formula  symmetry  method  result
Nb2MnSi2  C2/m  r²SCAN  log moment slope with log volume 2.24; hydrostatic bulk modulus 181 GPa
CoCuZnGa  P4mm  r²SCAN  colour CIELAB (L*) 75; colour CIELAB (a*) 6; colour CIELAB (b*) 0.00; colour CIELAB (C*) 6
NiRuTe₄  P2₁/c  r²SCAN  net magnetic moment 0.0 μB per atom
Rb₂HPO₄·2H₂O  P2₁/c  r²SCAN  mean Bader charge (Rb) 0.90 e; mean Bader charge (H) 0.63 e; mean Bader charge (P) 3.85 e; mean Bader charge (O) -1.47 e
Cr₄MnGa  C2/m  r²SCAN  theoretical band gap 0.0 eV
Ag5Ga  C2/m  r²SCAN  volume 17 Å³ per atom
AlMo₄S₈  F-43m  r²SCAN  formation energy -1.0 eV per atom
CsAuH4  C2/c  r²SCAN  mean electron effective mass 0.86 electron masses
Ca₂NiRh₃Sb₄  P-4m2  r²SCAN  nearest neighbours (Ni–Sb) 2.59 Å; nearest neighbours (Rh–Sb) 2.59 Å; nearest neighbours (Ca–Ni) 3.37 Å
In₄Se  I4/m  r2SCAN+rVV10  field gradient Vzz (In) -3.97 ×10²¹ V/m²; field gradient's asymmetry (In) 0.49; quadrupole coupling size (In) 74.2 MHz; highest NQR line (In) 12.1 MHz; field gradient Vzz (Se) -0.56 ×10²¹ V/m²; field gradient's asymmetry (Se) 0.00
Ti₅NbZn₆  Immm  r²SCAN  states at the Fermi level 0.52 per eV per atom
CrSn₂O₅  P-1  r2SCAN+U  states at the Fermi level 0.18 per eV per atom
CuAl₂Se₄  I-42m  r²SCAN  states at the Fermi level per eV per atom of its element (Cu 3d) 0.98; states at the Fermi level per eV per atom of its element (Al 3p) 0.036; states at the Fermi level per eV per atom of its element (Se 4p) 0.74
Li₂PdAl  F-43m  r²SCAN  reflectance (450 nm) 70 %; reflectance (550 nm) 83 %; reflectance (633 nm) 87 %; reflectance (650 nm) 88 %
Sc₅AsP₄  I4/m  r²SCAN  mean Bader charge (Sc) 1.71 e; mean Bader charge (As) -1.62 e; mean Bader charge (P) -1.73 e
Li₄RhO₄  P-1  r²SCAN  formation energy -1.7 eV per atom